First-principles data

monoclinic Ag1 Li1 Na6 S4 (C2/m, no. 12), under biaxial strain of +2% in the (010) plane, other dimensions fixed; PBEsol; energy relative to the unstrained structure: 3.762 meV/atom; average in-plane stress (tensile positive): 1.346 GPa
monoclinic Al4 Os1 Ru1 (C2/m, no. 12), shear strain of +3.6% between the [010] and [100] directions; PET-MAD-S 1.6 (machine-learned potential); energy relative to the unstrained structure: 8.851 meV/atom; σ_shear: 5.804 GPa
zinc-blende GaN (F-43m), +2.4% biaxial strain in the (001) plane, other dimensions held; CHGNet 0.3.0 (machine-learned potential); energy relative to the unstrained structure: 15.24 meV/atom; average in-plane stress (tensile positive): 8.020 GPa
hexagonal ordered In₀.₅Ga₀.₅Te (P6̄m2, no. 187), under biaxial strain of +1.6% in the (0001) plane, other dimensions fixed; PET-OMAD-S+D3(BJ) (machine-learned potential); energy relative to the unstrained structure: 4.039 meV/atom; average in-plane stress (tensile positive): 1.270 GPa
monoclinic ordered InP₀.₆Sb₀.₄ (Cm, no. 8), +2.4% biaxial strain parallel to (001); r2SCAN+rVV10; energy relative to the unstrained structure: 9.263 meV/atom; average in-plane stress (tensile positive): 2.128 GPa
monoclinic O6 Si2 Ti1 (C2, no. 5), +1.5% biaxial strain parallel to (001); PBE; energy relative to the unstrained structure: 1.460 meV/atom; average in-plane stress (tensile positive): 1.030 GPa
tetragonal ordered In₀.₅Al₀.₅P (P4̄m2, no. 115), under uniaxial strain of -0.5% in the [001] direction; revPBE+D3(BJ); energy relative to the unstrained structure: 0.117 meV/atom; longitudinal stress in uniaxial tension (+) or compression (−): -0.294 GPa
tetragonal Cu1 Ni1 (I4₁/amd, no. 141), +0.75% biaxial strain parallel to (001); MACE-MPA-0 (machine-learned potential); energy relative to the unstrained structure: 0.571 meV/atom; average in-plane stress (tensile positive): 1.051 GPa
trigonal ordered Sn₀.₃₇₅Ge₀.₆₂₅ (P3m1, no. 156), +2% strain along [11̄00], no Poisson relaxation; PET-OMat-S+D3(BJ) (machine-learned potential); energy relative to the unstrained structure: 2.949 meV/atom; longitudinal stress in uniaxial tension (+) or compression (−): 1.716 GPa
monoclinic ordered PbS₀.₉Se₀.₁ (C2/m, no. 12), under uniaxial strain of +4.5% in the [001] direction; PBEsol; energy relative to the unstrained structure: 9.963 meV/atom; longitudinal stress in uniaxial tension (+) or compression (−): 2.796 GPa
ZrNbN2 (P-6m2), -1% biaxial strain in the (0001) plane; MACE-MPA-0 (machine-learned potential); energy relative to the unstrained structure: 3.993 meV/atom; average in-plane stress (tensile positive): -5.642 GPa
rhombohedral Co1 Cu2 Ni2 (R3m, no. 160), under biaxial strain of +1.5% in the (0001) plane, other dimensions fixed; EAM (force field); energy relative to the unstrained structure: 5.268 meV/atom; average in-plane stress (tensile positive): 4.770 GPa
Cu (Fm-3m), +1.6% biaxial strain in the (001) plane, other dimensions held; CHGNet 0.3.0 (machine-learned potential); energy relative to the unstrained structure: 6.690 meV/atom; average in-plane stress (tensile positive): 4.939 GPa
rhombohedral ordered Hg₀.₈Zn₀.₂Se (R3m, no. 160), +1% biaxial strain parallel to (0001); Stillinger-Weber (force field); energy relative to the unstrained structure: 1.575 meV/atom; average in-plane stress (tensile positive): 0.934 GPa
rhombohedral ordered GaTe₀.₅Se₀.₅ (R3m, no. 160), under biaxial strain of -2.25% in the (0001) plane, other dimensions fixed; r2SCAN+D3(BJ); energy relative to the unstrained structure: 10.51 meV/atom; average in-plane stress (tensile positive): -2.824 GPa
BiSb3S6, sheet, +0.5% uniaxial strain in its plane, at right angles to a shortest lattice vector; PET-MAD-S 1.6 (machine-learned potential); energy relative to the unstrained structure: 0.034 meV/atom; uniaxial stress as force per unit width (positive for tension): 0.065 N/m
Nb1 S1 Se1, 2D sheet, +1% in-plane biaxial strain; PET-OMAD-S (machine-learned potential); energy relative to the unstrained structure: 2.120 meV/atom; mean in-plane stress (σ_xx + σ_yy)/2 (negative in compression): 1.025 N/m
rhombohedral Mg1 O6 Ti2 Zn1 (R3, no. 146), under biaxial strain of +1% in the (0001) plane, other dimensions fixed; PBE; energy relative to the unstrained structure: 2.575 meV/atom; average in-plane stress (tensile positive): 4.347 GPa
wurtzite Si₀.₅Ge₀.₅, +2.4% biaxial strain parallel to (0001); GFN1-xTB (tight binding); energy relative to the unstrained structure: 12.79 meV/atom; average in-plane stress (tensile positive): 3.515 GPa
Mg2SnGeO6 (R3), +1.5% shear strain between [0001] and [11-20]; RPBE (remark: doubtful: it includes the strain energy of another functional's geometry); energy relative to the unstrained structure: 0.616 meV/atom
zinc-blende gallium(III) arsenide, under uniaxial strain of -1% in the [001] direction; PBE; energy relative to the unstrained structure: 0.544 meV/atom; longitudinal stress in uniaxial tension (+) or compression (−): -0.726 GPa
orthorhombic Mo3 S6 Te2 W1 (Imm2, no. 44), -3% biaxial strain parallel to (010); rev-vdW-DF2; energy relative to the unstrained structure: 28.24 meV/atom; average in-plane stress (tensile positive): -7.628 GPa
MnFeNi6 (P4/mmm), -0.5% biaxial strain in the (001) plane; PET-OMat-S (machine-learned potential); energy relative to the unstrained structure: 0.403 meV/atom; average in-plane stress (tensile positive): -1.169 GPa
cubic perovskite cesium tin triiodide, -2.4% biaxial strain parallel to (111); PET-MAD-S 1.6 (machine-learned potential); energy relative to the unstrained structure: 3.736 meV/atom; average in-plane stress (tensile positive): -0.531 GPa